Calculated properties

Q: What does optB88-vdW//rev-vdW-DF2 give for the reaction Al(CH3)F2* → Al(CH3)F* + F* on Mo(111) (remark: the same calculation in rev-vdW-DF2 missed its lab check)?
A: The activation barrier relative to the adsorbed reactant is 0.84 eV and the energy of the activated complex relative to the reactant in the gas phase is -2.11 eV.

Q: What does r2SCAN give for an In atom (bonded to 5 O and 1 H; to 5 O without the defect; 2.37 Å from the defect) at interstitial H (charge -1; as H on metal; nearest metals Zn at 1.7 Å, In at 2.3 Å, In at 2.4 Å, In at 2.5 Å and In at 3.0 Å) in amorphous oxide with a metal composition of In:Ga:Zn = 4:1:1 (remark: not checked against measurements; a learned potential made the glass; usually not the lowest form at this charge; includes a lasting rearrangement of the glass; without the cell's charged background, about 0.2 eV higher per unit of positive charge; with the core hole its sign may differ)?
A: The initial-state In 1s core-level binding energy shift relative to the In average in the defect-free film is 0.51 eV and the initial-state In 1s core-level binding energy shift relative to the same atom in the defect-free structure is 0.81 eV.

Task: estimate the HSE06 on r2SCAN+rVV10 geometries result for nonpolar o-Hf₀.₅Zr₀.₅O₂ (Pbcn) with a cation-site Ge fraction of 3.12% and uncompensated vacancies on 1.56% of the O sites (no applied stress, one SQS realization with cell contents Zr₁₆Hf₁₅GeO₆₃) (remark: not checked against measurements).
Answer: shift of the highest occupied level from its position in the polar Pca2_1 phase, using anion alignment 0.13 eV and lowest unoccupied level relative to that of the polar Pca21 phase, aligned at the anions 0.00 eV

Task: estimate the binary-encounter-Bethe (BEB) theory on Hartree-Fock orbitals with an ωB97M-V threshold result for gaseous ZrCpH3 (name: (cyclopentadienyl)trihydridozirconium) (remark: not checked against measurements; Hartree-Fock's electronic state may differ from DFT's).
Answer: electron collisional ionisation rate coefficient in a Maxwellian plasma with kT_e = 2 eV 5.5e-16 m³/s, electron collisional ionisation rate coefficient in a Maxwellian plasma with kT_e = 3 eV 4.2e-15 m³/s, electron collisional ionisation rate coefficient in a Maxwellian plasma with kT_e = 5 eV 2.5e-14 m³/s and electron collisional ionisation rate coefficient in a Maxwellian plasma with kT_e = 10 eV 1.2e-13 m³/s

Q: What does DD-PBE0 on HSE06 geometries give for Cr on Ga's site in InGaZnO4 (space group P2/m) (Ga and Zn ordered in rows, charge 0, spin 3/2, about Cs symmetry, nucleus: O with 1 Ga at 1.86 Å, 1 Cr at 1.94 Å and 1 Zn at 2.01 Å, 1.94 Å from the atom with the most spin, mean of 2 alike)?
A: The a_iso(¹⁷O) is -7.17 MHz, the b(¹⁷O) in A∥ = a + 2b is 2.14 MHz, the e²qQ/h for ¹⁷O is 4.58 MHz and the atomic spin population (Voronoi partitioning) is 0.038 electrons.

Q: What does scalar-relativistic PBE0 give for an isolated pair of neutral Al and Br atoms (lowest electronic state found, relative to the separate atoms) (remark: not checked against measurements)?
A: The V(r = 0.5 Å) is 938.2 eV, the V(r = 0.6 Å) is 540.8 eV, the V(r = 0.7 Å) is 314.8 eV, the V(r = 0.8 Å) is 193.0 eV, the V(r = 0.9 Å) is 124.9 eV and the V(r = 1 Å) is 83.77 eV.

Q: What does DD-r2SCAN give for a substitutional platinum impurity at the hafnium site in ordered Hf₀.₅Zr₀.₅O₂ (space group Pc) (total spin moment of 1 μB in the -1 charge state and 0 μB in the -2 charge state, with a metastable structure in the -1 charge state)?
A: The configuration coordinate displacement ΔQ for the -1/-2 transition is 2.90 amu^½ Å and the largest atom displacement on changing charge state, -1/-2 is 0.44 Å.

Q: What does HSE06 give for Cl on C's site in 4H-SiC (space group P63mc) (in its lowest form at each charge) (remark: not checked against measurements)?
A: The charge-state +2 relaxation volume, Fermi level pinned to the valence band edge is 11.1 Å^3, the ΔV_rel (q = +2, EF = EC) is 11.8 Å^3, the strain derivative of the defect formation energy, dE_f/dε, for biaxial tension in the (001) plane, q = +2, EF at the VBM is -373 meV/%, the strain derivative of the defect formation energy for uniaxial stress along [100] (tensile strain positive), charge state +2, EF at the VBM, minimum over defect orientations is -154 meV/% and the max. dE_f/dε over orientations (uniaxial stress ∥ [100], tensile ε > 0, q = +2, EF = E_VBM) is -134 meV/%.

Q: What does harmonic transition-state theory on RPBE//rev-vdW-DF2 give for the reaction Ir(EtCp)* → Ir* + (EtCp)* on Si-terminated IrSi(011) (axes b < a < c) (remark: DFT didn't follow the whole path)?
A: The log10 of the forward rate coefficient in s⁻¹ at 200 °C is -17.8, the log10 of the forward rate coefficient in s⁻¹ at 300 °C is -12.5, the log10 of the forward rate coefficient in s⁻¹ at 400 °C is -8.8 and the log10 of the backward rate constant in site⁻¹ s⁻¹ at 300 °C and unit coverages is 3.1.

Task: estimate the r2SCAN result for nitrogen at the coincidence-lattice interface of molybdenum (110) with the titanium-terminated (111) face of TiN (A = 0.98 nm² per solute, coincidence lattice of 14:13 surface meshes, azimuthal rotation 0.8°, TiN strained by 0.2% and -2.7%) (remark: not checked against measurements; an idealized interface, with no sites tried inside the TiN).
Answer: E_seg,min (from a bulk Mo interstitial site, negative if bound) -2.86 eV

Task: estimate the ωB97X-D3(BJ) result for the transition state of the gas-phase protolysis MoH2Cp2 + N2H4 → MoH(NH2NH)Cp2 + H2 (S = 0 pathway, step 1 of 2).
Answer: interatomic distance for the H-H bond made in the reaction 1.47 Å and MBO(H–H) for the bond made in the reaction 0.27

Q: What does ωB97X-D3(BJ) give for gaseous Ni(EtCp)2⁺ (doublet, cation of: bis(ethylcyclopentadienyl)nickel)?
A: The length of the shortest bond between central Ni and ligand C is 2.067 Å, the max. central atom-ligand distance d(Ni-C) is 2.124 Å and the EtCp-Ni-EtCp angle is 179 degrees.